Computed values

| crystal | space group | case | theory | remark | result | measured |
|---|---|---|---|---|---|---|
| NiAu2Si | I4/mmm | - | LDA (VWN) | - | near-Fermi-level density of states (DOS, window half-width ≈ 0.2 eV) 0.568 states/eV per atom; mean Fermi speed 5.277 10⁵ m/s | - |
| B2 rhodium aluminide | Pm-3m | (111) in-plane biaxial strain of +2%, no out-of-plane cell relaxation | PET-OMat-S (machine-learned potential) | without LO-TO splitting | highest phonon wavenumber at q = 0 (without LO–TO splitting) 267 cm^-1 | - |
| Rb2SnH6 | Fm-3m | - | DFT (PBEsol) | - | conduction-band effective mass 0.39 m0 | - |
| TaNb2N3 | P31m | - | DFT (PBEsol) | - | near-Fermi-level density of states (DOS, window half-width ≈ 0.4 eV) 0.332 states/eV per atom | - |
| FeCoS2 | P-4m2 | in the unit cell of MnCoS2 | LAK | - | calculated bandgap energy 0.00 eV | - |
| CsRbMg3SiAs4 | P2 | applied [010]–[100] shear of +1.5% | DFT (PBEsol) | doubtful | static dielectric constant 13.7 | - |
| Ti2TaAl3 | P2/m | - | DFT (r2SCAN) | - | room-temperature resistivity 19.9 μΩ·cm | - |
| V3Mo5 | P4/mmm | - | DFT (PBEsol) | - | average volume per atom 14.3 Å3/atom | - |
| ordered InTe0.5Se0.5 | Cm | +2% uniaxial deformation along [010] | TASK | - | calculated smallest valence-to-conduction band gap at the same k-point 1.679 eV | - |
| Ti2CN4 | P-3m1 | on the lattice of Hf2CN4 | DFT (LDA) | - | calculated bandgap energy 0.80 eV | - |
| KMgSb | P4/nmm | - | mBEEF | - | E_form -0.67 eV atom⁻¹ | - |
| Cd2SnSiP4 | I-4 | +2.4% biaxial strain in the (110) plane | HISS+SOC | - | calculated bandgap energy 2.05 eV | - |
| BaPbCdO2Br2 | Cm | - | DFT (r2SCAN) | - | conduction-band effective mass 0.91 m0 | - |
| ScZrPSe | R3m | - | rev-vdW-DF2 | - | average volume per atom 19.6 Å3/atom | - |
| CaF2-type platinum dialuminide | - | -2.4% uniaxial deformation along [111] | DFT (r2SCAN) | - | a 5.891 Å; calculated density 8.096 g cm⁻³; average distance from each atom to its closest neighbor 2.532 Å; minimum first-shell distance around Al 2.532 Å; largest Al–ligand distance in the first coordination shell 2.558 Å; average strain perpendicular to the loading direction 0.848 % | unstrained PtAl2 (Fm-3m): density = 7.963 g/cm³ (X-ray); unstrained PtAl2 (cubic, Fm-3m): a = 5.922 Å |
| LiCa2AgBr6 | R3 | in the unit cell of LiCa2AgCl6 | PBEsol0+SOC | - | calculated smallest valence-to-conduction band gap at the same k-point 5.555 eV | - |
| 2H-gold | - | - | optB88-vdW | - | near-Fermi-level density of states (DOS, window half-width ≈ 0.4 eV) 0.324 states/eV per atom | - |
| Mo3As2P | P-62c | - | hybrid DFT (HSE06) | - | E_form -0.43 eV atom⁻¹ | - |
| InGa2SbAs2 | Cm | - | DFT (r2SCAN) | doubtful: the gap is so narrow that the bands may be inverted | hole effective mass (harmonic mean over directions) 0.053 m0 | - |
| ordered In0.5Al0.5P | P-4m2 | at 1.5 GPa | r2SCAN+D3(BJ) | - | average volume per atom 22.3 Å3/atom | - |
| MgNb2Rh3 | P4/mmm | - | hybrid DFT (HSE06) | - | E_form -0.58 eV atom⁻¹ | - |
| ordered LuTa0.5Nb0.5O4 | I-4 | - | HLE17 | - | conduction-band effective mass 4.30 m0 | - |
| ZrSnSeTe3 | P3m1 | - | r2SCAN+rVV10 | - | E_form -0.54 eV atom⁻¹ | - |
| Zn8Al | I4/mmm | - | DFT (r2SCAN) | - | near-Fermi-level density of states (DOS, window half-width ≈ 0.2 eV) 0.272 states/eV per atom | - |